According to r²SCAN+rVV10, one Ag atom on free-standing graphene with a six-atom hole (one ring) whose 6 rim atoms each carry one H (where it lands) (remark: this method missed its lab check) has a distance from the sheet's mid-plane of 2.21 Å. According to B2GP-PLYP-D3(BJ)//ωB97X-D3(BJ), the gas-phase dissociative electron attachment e⁻ + As(NH2)3 → As(NH2)2⁻ + NH2 (remark: not checked against measurements) has a thermodynamic energy threshold E_thr at 0 K of 2.39 eV. According to DFT (LDA), Ta,N-codoped monoclinic ZrO2 (P21/c) with Ta on 6.25% of cation sites and N on 3.12% of anion sites (stress-free, Zr30Ta2O62N2 SQS supercell, one configuration) (remark: not checked against measurements) has an average high-frequency dielectric constant ε∞ of 5.48. At the LAK on r²SCAN geometries level, 3C-SiC (F-43m) containing 1.5×10²¹ cm⁻³ of substitutional Ga_Si (3.12% of the Si sublattice) (periodically doped with neutral impurities, r2SCAN cell parameters from before doping, excluding SOC) (remark: not checked against measurements) shows a free-hole count per dopant of 1. According to ωB97M-V//r²SCAN+rVV10, H2O adsorbed on amorphous Al2O3 with 7.2 F per nm² (0.90 intact molecules per nm²) (remark: not checked against measurements; one small patch, and a learned potential made the glass; the surface is metastable, as it has a lower form; a bond of the surface opens) has a binding energy to the surface (negative if bound) of -1.35 eV. At the ωB97X-D3(BJ) level, gaseous GeH3Br⁺ (doublet, cation of: bromogermane) shows an energy of zero-point vibrations of 0.641 eV, a lowest harmonic vibrational wavenumber of 192 1/cm and a largest harmonic wavenumber of 2287 1/cm. According to HSE06 on r²SCAN geometries, an O atom (bonded to 1 In and 2 Ga at 1.92 to 2.14 Å) in amorphous phase of InGaZnO4 (270 K/ps quench) (no defects, quench #2) (remark: such values missed their lab check; a learned potential made the glass; the sign means little, as η is near 1) has a C_Q(¹⁷O) of -3.47 MHz. According to r²SCAN-D4//ωB97X-D3(BJ), gaseous HfF(NH3) (name: amminefluorohafnium) (remark: not checked against measurements; a ground state's spin is unsure; more diffuse functions might bind the anion more) has an electron affinity (adiabatic) of 0.23 eV and a negative-ion vertical detachment energy of 0.23 eV. According to r²SCAN molecular dynamics, one impact of a neutral 15 eV Ar atom on amorphous SiO2 with 1.4 free OH groups per nm² (incident along the normal, aimed at a point 0.1 Å from the middle of the widest gap between the top atoms, on a line that passes 0.78 Å from O 3.4 Å below the top and 1.48 Å from Si 3.7 Å below the top, slab at 0 K, depths below the host's highest atom, negative above it) (remark: the total energy wasn't well conserved; one trajectory, not a mean; a learned potential made the glass) has a lattice kinetic energy of the slab at time 1.3 fs of 0.00 eV, a lattice kinetic energy of the slab at time 8.8 fs of 0.00 eV, a lattice kinetic energy of the slab at time 16.3 fs of 0.01 eV, a lattice kinetic energy of the slab at time 23.8 fs of 0.08 eV, a lattice kinetic energy of the slab at time 32.8 fs of 1.90 eV and a lattice kinetic energy of the slab at time 46.3 fs of 4.40 eV. At the transition-state theory on ωB97M-V//r²SCAN+rVV10 level, the reaction O-H* + Hf(NMe2)4 → O-Hf(NMe2)3* + HNMe2 (Hf(NMe2)4 = tetrakis(dimethylamido)hafnium) at a full inhibitor layer of ethanol (bound by EtOH + OH* → C2H5O* + H2O; 5.9 per nm²), less one molecule per cell, on amorphous HfO2 with 6.7 OH per nm² (1.19 nm² cell, gas at 10 Pa) (remark: not checked against measurements; an unconfirmed saddle; one patch of a glass that a learned potential made; the separated products may be too high; with estimated vibrations) shows a log10 of the site-normalised net rate (s⁻¹) at 150 °C, parallel reactions not considered of -4.5, a log10 of the site-normalised net rate (s⁻¹) at 250 °C, parallel reactions not considered of -4.7 and a log10 of the site-normalised net rate (s⁻¹) at 350 °C, parallel reactions not considered of -4.8. At the hybrid DFT (HSE06) level, a-In-Ga-Zn-O (In:Ga:Zn = 4:2:3) containing an H_i defect (EF at CBM, ½H2 as reference state, 168-atom structure no. 3) (remark: a learned potential made the glass; the activation energy is too high, to judge by measurements; corrected for the glass's own relaxation) shows a sum of the lowest formation energy and the long-range migration barrier, charge +1 of 0.10 eV. At the RPBE//rev-vdW-DF2 level, the reaction Rh(EtCp)(cod)(g) + 15 O2(g) → Rh(s) + 15 CO2(g) + 21/2 H2(g) (cod: 1,5-cyclooctadiene) (remark: this method missed its lab check, putting depositions too far uphill) shows a reaction energy without zero-point or thermal corrections of -57.89 eV, a ΔG_rxn (200 °C, each gas at 1 bar) of -64.78 eV, a ΔG_rxn (300 °C, each gas at 1 bar) of -65.90 eV and a ΔG_rxn (400 °C, each gas at 1 bar) of -67.05 eV.